Within RPBE//r²SCAN+rVV10, the reaction O(surface) + 2 HF(g) → 2 F(surface) + H2O(g) on initially bare (110)-oriented rutile TiO2 after replacement of 3.5 × 10¹⁴ O atoms/cm² with 2 F per atom removed (1.15 nm² cell) (remark: not checked against measurements; sensitive to the slab's thickness) is found to have a mean reaction energy (from zero up to this coverage) of -1.18 eV and a mean reaction energy (from 2.6 per nm² up to this coverage) of -0.87 eV.
Within HSE06, the Sn_Mo-V_S defect pair in a free-standing 2H-MoS2 monolayer (remark: such values missed their lab check) is found to have a transition level above valence band (+1/0) of 0.29 eV, a transition level below conduction band (+1/0) of 1.93 eV, a transition level relative to the vacuum level (+1/0) of -6.09 eV, a transition level above valence band (0/-1) of 1.18 eV, a transition level below conduction band (0/-1) of 1.04 eV and a transition level relative to the vacuum level (0/-1) of -5.19 eV.
Within r²SCAN with HSE06 band edges, Mo replacing Te in alpha-O2Te (P41212) (remark: such peaks were too low in GaN) is found to have an emission peak if radiative (electron capture at charge +1) of 1.18 eV.
C replacing O in rhombohedral FOY was studied in r²SCAN (remark: the spin is unsure), where its unpaired electrons (charge -2) equals 0.0, its local moment on the C atom (charge +2, in its PAW sphere) equals 0.70 μB, its local moment on the C atom (charge +1, in its PAW sphere) equals 0.35 μB, its local moment on the C atom (charge 0, in its PAW sphere) equals 0.78 μB and its local moment on the C atom (charge -1, in its PAW sphere) equals 0.37 μB.
Within r²SCAN, Si at the coincidence interface of Mo(110) with N-terminated wurtzite AlN(000-1) (one solute atom per 0.84 nm², matched at 6:5 surface cells, rotated by 19.5°, AlN strained by 1.4% and -0.6%) (remark: not checked against measurements; an idealized interface, with no sites tried inside the AlN) is found to have a segregation energy from a substitutional site in bulk Mo (negative if bound) (most stable site) of -0.48 eV.
Within r²SCAN+rVV10, interstitial S inside the layer in free-standing monolayer 1T-PtS2 (remark: the same atoms are lower as another defect; such values missed their lab check) is found to have a transition level above valence band (+2/+1) of -0.58 eV, a transition level below conduction band (+2/+1) of 2.64 eV, a transition level relative to the vacuum level (+2/+1) of -7.26 eV, a transition level above valence band (+1/0) of 0.49 eV, a transition level below conduction band (+1/0) of 1.57 eV and a transition level relative to the vacuum level (+1/0) of -6.19 eV.
Within r²SCAN+rVV10, polar orthorhombic (Pca21) ZrO2 with Lu on 12.5% of the cation sites and Nb on 12.5% of the cation sites (stress-free, one quasi-random Zr24Lu4Nb4O64 cell, uniform polarization reversal with the polar and spacer layers swapping roles) (remark: not checked against measurements; another path to the same state is lower) is found to have a switching barrier of 84.9 meV per formula unit.
A Cl atom (in Cl5Si2; bonded to Si; Cl-Si 2.09 Å) of reacted Si2Cl6 (split into Cl5Si2 (on Si) and Cl (on Si)) on bare Si(100), with buckled dimers (p(2×2)) (coverage 0.85 per nm²) was studied in r²SCAN ΔSCF on r²SCAN+rVV10 geometries (remark: its lab check passed, but had no case like this; other products may be lower), where its core-level Cl 2p3/2 binding energy (from the vacuum level of the adsorbate-free surface, calibrated to one measured line) equals 205.19 eV.
A random distribution of nickel vacancies in trigonal Al3Ni2 (P-3m1) (3.0 per 100 lattice sites, or 8% of the Ni sites) was studied in PBEsol, where its density equals 4.70 g/cm³ and its volume change from the perfect crystal with as many sites (uncertain by 0.5 points or more) equals -0.4 %.
Within r²SCAN, an In atom (bonded to 5 O at 2.08 to 2.31 Å) in a-InGaZnO4 (defect-free, quenched sample 1) (remark: such values missed their lab check, which had only other elements; a learned potential made the glass) is found to have a quadrupole coupling C_Q of ¹¹⁵In of -261 MHz and a field-gradient asymmetry η of 0.56.
The reaction [C5H7O2]* + Mo(PhEt)2 → [C5H7O2]Mo(PhEt)* + PhEt (Mo(PhEt)2 = bis(ethylbenzene)molybdenum) at a full inhibitor layer of acetylacetone (enol) (bound by Hacac + NH2* → C5H7O2* + NH3; 3.4 per nm²), less one molecule per cell, on non-crystalline Si3N4 with 4.3 surface NH2 and 4.3 surface NH per square nanometer (1.16 nm² cell) was studied in rev-vdW-DF2//r²SCAN+rVV10 (remark: not checked against measurements; its edge-sharing tetrahedra may be unusually reactive; one patch of a glass that a learned potential made; the slab has a lower form), where its reaction energy (from the separated reactants to the separated products) equals 0.35 eV.
A surface Hf atom (bonded to 6 O, and to N of the adsorbate; 1.5 Å below the adsorbate-free surface's top heavy atom) beside the adsorbed product of the step O-H* + O-Hf(NEt2)3* → (O)2Hf(NEt2)2* + HNEt2 (earlier: Hf(NEt2)4 binds at O-H and loses NEt2 as HNEt2) on hydroxylated monoclinic HfO2(-111), with 2.3 terminal OH and 2.3 bridging OH per nm² (coverage 0.76 per nm²) was studied in HSE06 ΔSCF on r²SCAN+rVV10 geometries (remark: its lab check passed, but had no case like this; the product may have lower forms; less sure for a transition metal in a compound), where its core-level Hf 4f7/2 binding-energy shift (relative to the substrate's own line) equals -0.16 eV.
Within HSE06, Re on W's site in free-standing monolayer WSi2N4 (remark: depends on the cell's size; a hybrid suits the metal reservoir poorly; not checked against measurements) is found to have a formation energy when neutral (from hcp Re and bcc W) of 2.62 eV.
Within HSE06 ΔSCF, an O atom (bonded to 1 Si at 1.60 Å and 1 Ge at 1.76 Å with an angle of 149°; 0.4 Å into the amorphous SiO2 from the interface) in a stack of SiO2 on (001)-oriented Ge (remark: atoms' shifts narrowly missed their lab check; one small model of the interface) is found to have a core-level O 1s binding-energy shift (relative to the mean line inside the amorphous SiO2) of -1.16 eV.
NH3* + Cl* → NH2* + HCl* on the Si-terminated PtSi(011) surface (b < a < c) was studied in r²SCAN+rVV10//rev-vdW-DF2 (remark: not checked against measurements), where its reaction energy (each species adsorbed separately) equals 1.54 eV.
Within r²SCAN+rVV10, the reaction [C4H9O3P]H* + RuCp2 → [C4H9O3P]Ru(C5H5)* + CpH (RuCp2 = bis(cyclopentadienyl)ruthenium) at a full inhibitor layer of butylphosphonic acid (bound by BuPO3H2 → PC4H10O3* + ½ H2; 5.6 per nm²), less one molecule per cell, on bare (100) face of TiN (1.78 nm² cell) is found to have a reacting H-C distance at the transition state of 1.31 Å, a reacting Ru-O distance at the transition state of 4.01 Å, a reacting O-H distance at the transition state of 1.40 Å, a reacting Ru-C distance at the transition state (shortest of 5) of 2.14 Å and a reacting Ru-C distance at the transition state (longest of 5) of 2.36 Å.
a free-standing (001) film of 6 cation layers cut from polar orthorhombic (Pca21) ZrO2 (polar axis c, with 3 H2O taken up on each face per 27 Å² cell, faces named by its polarization as cut) was studied in HSE06 on r²SCAN+rVV10 geometries (remark: the same calculation in r2SCAN+rVV10 missed its lab check; the film left that phase as it relaxed, and what it became depends on the search; rough, as the bare film leaves this phase), where its energy change from the bare film (per H2O taken up, negative if favorable) equals -1.048 eV.
the gas-phase dissociative electron attachment e⁻ + InCp → In⁻ + Cp was studied in CCSD(T)//ωB97X-D3(BJ) (remark: not checked against measurements; an atom's spin-orbit lowering may be too small), where its thermochemical threshold energy at 0 K equals 2.94 eV.
Within r²SCAN + a Boltzmann size-effect model, Al4Ca (I4/mmm) ((001) top surface, current in that plane and perpendicular to [100], single crystal with fully diffuse surfaces) (remark: not checked against measurements; its bulk resistivity comes from a calculation that missed its lab check) is found to have a thin-film resistivity at 295 K (5 nm thick) of 26.8 μΩ cm, a thin-film resistivity at 295 K (10 nm thick) of 22.4 μΩ cm and a thin-film resistivity at 295 K (20 nm thick) of 20.1 μΩ cm.
polar orthorhombic (Pca21) ZrO2 with Sc on 6.25% of the cation sites and compensating vacancies on 1.56% of the O sites ((111) film at -2% biaxial strain, one quasi-random Zr30Sc2O63 cell) was studied in r²SCAN+rVV10, where its effective coordination number of Sc equals 6.3, its mean bond length of Sc equals 2.126 Å, its effective coordination number of Zr equals 6.7, its mean bond length of Zr equals 2.129 Å, its effective coordination number of O equals 3.4 and its mean bond length of O equals 2.128 Å.
Within rev-vdW-DF2 with HSE06 band edges, K on In's site in zinc-blende InAs (F-43m) (with the pure elements as reservoirs) (remark: not converged with the cell's size; not checked against measurements) is found to have a formation energy with Fermi level in mid gap of 1.69 eV and a most stable charge with Fermi level in mid gap of 0.00 e.
Within HSE06, a vacancy on the F sublattice in cubic CaF2 (Fm-3m) (in its lowest form at each charge) (remark: the supercell may bias an open shell's anisotropy; not checked against measurements) is found to have a slope of the formation energy with tensile biaxial strain in the (001) plane (charge 0) of -9 meV/% and a slope of the formation energy with tensile strain under uniaxial stress along [110] (charge 0) of -2 meV/%.
AlH2* → AlH* + H* on the Al-terminated Al3Ti(110) surface was studied in harmonic transition-state theory on optB88-vdW//rev-vdW-DF2 (remark: the same calculation in rev-vdW-DF2 missed its lab check on barriers), where its log10 of the forward rate constant in s⁻¹ (200 °C) equals 10.0, its log10 of the forward rate constant in s⁻¹ (300 °C) equals 10.6, its log10 of the forward rate constant in s⁻¹ (400 °C) equals 11.1 and its log10 of the backward rate constant in s⁻¹ (300 °C, per site at unit coverages) equals 11.0.
Within r²SCAN+rVV10, a C atom (bonded to H and 2 C) of intact adsorbed hexafluoroacetylacetone (enol) on (2×2)-O/Ru(0001) (0.25 ML, hcp hollow) (coverage 0.99 per nm²) is found to have a bond length C-H of 1.08 Å, a shortest bond length C-C of 1.36 Å, a longest bond length C-C of 1.49 Å and a height above the adsorbate-free surface's top heavy atom of 1.3 Å.